First-principles data

Q: What does DD-PBE0 on HSE06 geometries give for the Hf$_{\mathrm{Al}}$-H$_{\mathrm{i}}$ complex in wurtzite aluminium nitride in P6$_{3}$mc (charge +1, spin 1/2, about Cs symmetry, nucleus: Hf with 5 N at 2.03 to 2.92 Å and 1 H at 2.08 Å, part of the defect, 2.08 Å from the atom with the most spin) (remark: this charge is never the stable one)?
A: The ∫(ρ↑ − ρ↓) dV over the atom's Voronoi cell is 0.017 electrons.

Q: What does DD-PBE0 on HSE06 geometries give for a Mg$_{\mathrm{i}}$ center in diamond cubic elemental silicon (charge +1, spin 1/2, about Td symmetry, nucleus: Si with 4 Si at 2.36 to 2.43 Å and 1 Mg at 2.78 Å, 2.78 Å from the atom with the most spin, mean of 6 alike) (remark: probably depends on the cell's size; sensitive to the k-mesh)?
A: The ∫(ρ↑ − ρ↓) dV over the atom's Voronoi cell is 0.009 electrons.

Task: estimate the DD-PBE0 on HSE06 geometries result for Ti on Mg's site in MgO in Fm-3m (charge 0, spin 1, about C2h symmetry, nucleus: Ti with 6 O at 2.14 to 2.19 Å, part of the defect and with the most spin).
Answer: ∫(ρ↑ − ρ↓) dV over the atom's Voronoi cell 1.692 electrons

Task: estimate the DD-PBE0 on HSE06 geometries result for the Ga$_{\mathrm{Si}}$-Zr$_{\mathrm{Si}}$ complex in quartz (silicon dioxide) in P3$_{2}$21 (charge 0, spin 1/2, about C1 symmetry, nucleus: Si with 4 O at 1.61 to 1.63 Å, 3.21 Å from the atom with the most spin) (remark: HSE06, which gave the structure, may spread the hole too far).
Answer: ∫(ρ↑ − ρ↓) dV over the atom's Voronoi cell 0.000 electrons

Q: What does r2SCAN on HSE06 geometries give for the Nb$_{\mathrm{Hf}}$-O$_{\mathrm{i}}$ complex in monoclinic hafnium dioxide in P2$_{1}$/c (charge -2, spin 1/2, about C1 symmetry, nucleus: Hf with 7 O at 2.03 to 2.33 Å, 3.41 Å from the atom with the most spin)?
A: The ∫(ρ↑ − ρ↓) dV over the atom's Voronoi cell is 0.004 electrons.

Task: estimate the HSE06 result for the N$_{\mathrm{O}}$-Zr$_{\mathrm{La}}$ complex in hexagonal lanthanum(III) oxide in P$\bar{3}$m1 (charge +3, spin 1/2, on the O site with 4 La at a mean 2.39 Å, about C1 symmetry, nucleus: La with 7 O at 2.32 to 2.75 Å and 1 N at 3.26 Å, 3.26 Å from the atom with the most spin).
Answer: ∫(ρ↑ − ρ↓) dV over the atom's Voronoi cell 0.005 electrons, net p-electron spin within the atom's projector augmented-wave sphere 0.002 electrons, d-orbital spin population in the atom's PAW sphere 0.001 electrons and f-orbital spin population in the atom's PAW sphere 0.001 electrons

Q: What does HSE06 give for the As$_{\mathrm{Ga}}$-H$_{\mathrm{i}}$ complex in cubic gallium(III) arsenide (charge 0, spin 1/2, about C3v symmetry, nucleus: Ga with 4 As at 2.45 to 2.46 Å, 6.05 Å from the atom with the most spin, mean of 6 alike) (remark: this charge is never the stable one)?
A: The ∫(ρ↑ − ρ↓) dV over the atom's Voronoi cell is 0.006 electrons, the integrated s spin density inside the atomic PAW sphere is 0.002 electrons and the net p-electron spin within the atom's projector augmented-wave sphere is 0.003 electrons.

Task: estimate the r2SCAN on HSE06 geometries result for the P$_{\mathrm{Si}}$-Ti$_{\mathrm{Hf}}$ complex in hafnon (hafnium orthosilicate) (charge -3, spin 1, about C1 symmetry, nucleus: P with 3 O at 1.56 to 1.60 Å and 1 Si at 2.33 Å, part of the defect, 2.88 Å from the atom with the most spin).
Answer: ∫(ρ↑ − ρ↓) dV over the atom's Voronoi cell 0.015 electrons

Task: estimate the DD-PBE0 on HSE06 geometries result for the Ca$_{\mathrm{Ga}}$-P$_{\mathrm{N}}$ complex in alpha-gallium(III) nitride (charge 0, spin 1/2, about C3v symmetry, nucleus: P with 3 Ga at 2.23 Å and 1 Ca at 2.61 Å, part of the defect and with the most spin).
Answer: ∫(ρ↑ − ρ↓) dV over the atom's Voronoi cell 0.614 electrons

Q: What does r2SCAN on HSE06 geometries give for a Hg$_{\mathrm{C}}$ center in carbon in Fd$\bar{3}$m (charge +1, spin 3/2, about Td symmetry, nucleus: C with 4 C at 1.52 to 1.55 Å, 2.27 Å from the atom with the most spin, mean of 12 alike)?
A: The ∫(ρ↑ − ρ↓) dV over the atom's Voronoi cell is 0.038 electrons.

Q: What does DD-PBE0 on HSE06 geometries give for a Ga$_{\mathrm{P}}$ center in zinc-blende gallium(III) phosphide (charge 0, spin 1, about C3v symmetry, nucleus: Ga with 1 Ga at 2.35 Å and 3 P at 2.36 to 2.37 Å, 2.35 Å from the atom with the most spin) (remark: the ground state is unsure)?
A: The ∫(ρ↑ − ρ↓) dV over the atom's Voronoi cell is 0.004 electrons.

Task: estimate the r2SCAN on HSE06 geometries result for Al on Ge's site next to N on Ge's site in diamond-cubic Ge in Fd-3m (at the measured lattice, charge -1, spin 1/2, about Cs symmetry, nucleus: N with 1 Al at 1.90 Å and 2 Ge at 1.94 to 1.95 Å, part of the defect, 2.87 Å from the atom with the most spin) (remark: this charge is never the stable one).
Answer: ∫(ρ↑ − ρ↓) dV over the atom's Voronoi cell 0.139 electrons

Q: What does PBEsol on HSE06 geometries give for Y on Zr's site next to Y on Zr's site in ZrSiO4 in I41/amd (charge -1, spin 1/2, about Cs symmetry, nucleus: Y with 8 O at 2.22 to 2.47 Å, part of the defect, 2.47 Å from the atom with the most spin)?
A: The ∫(ρ↑ − ρ↓) dV over the atom's Voronoi cell is -0.004 electrons.

Q: What does PBEsol on HSE06 geometries give for the C$_{\mathrm{Si}}$-P$_{\mathrm{Si}}$ complex in 4H-carborundum (4H polytype, charge 0, spin 1/2, on the quasi-cubic site of Si and the quasi-cubic site of Si, about C1 symmetry, nucleus: Si with 4 C at 1.88 to 1.93 Å, 3.03 Å from the atom with the most spin) (remark: this charge is never the stable one)?
A: The ∫(ρ↑ − ρ↓) dV over the atom's Voronoi cell is 0.017 electrons.

Task: estimate the PBEsol on HSE06 geometries result for Ir on Zr's site in monoclinic ZrO2 in P21/c (charge 0, spin 1/2, about C1 symmetry, nucleus: Zr with 7 O at 2.06 to 2.32 Å, 3.36 Å from the atom with the most spin).
Answer: ∫(ρ↑ − ρ↓) dV over the atom's Voronoi cell 0.002 electrons

Task: estimate the HSE06 result for the Al$_{\mathrm{Sn}}$-Zn$_{\mathrm{Sn}}$ complex in rutile stannic oxide in P4$_{2}$/mnm (charge -2, spin 1/2, about Cs symmetry, nucleus: Sn with 6 O at 2.06 to 2.10 Å, 3.56 Å from the atom with the most spin).
Answer: ∫(ρ↑ − ρ↓) dV over the atom's Voronoi cell 0.000 electrons